Compound & Symmetry & System & Functional & Remark & Result \\
\hline
ordered W$_{0.5}$Mo$_{0.5}$O$_3$ & Pmm2, No. 25 & biaxial ε$_∥$ = +1%, (010) plane & PET-OMat-S (machine-learned potential) & - & ΔE vs. the undeformed cell 3.201 meV/atom; half-trace of the in-plane stress tensor (compression negative) 3.529 GPa \\
ordered In$_{0.8}$Al$_{0.2}$N & R$\bar{3}$m, No. 166 & - & optB88-vdW & - & conduction-band effective mass 0.13 mₑ \\
Li2Al2SiGe3O12 & P1 & +1.6% uniaxial strain along [100], other dimensions held & DFT (PBE) & doubtful & orientationally averaged effective hole mass (harmonic average) 2.671 mₑ \\
La$_2$ScAlO$_6$ & I4/m, No. 87 & - & DFT (PBEsol) & - & orientationally averaged effective hole mass (harmonic average) 0.956 mₑ \\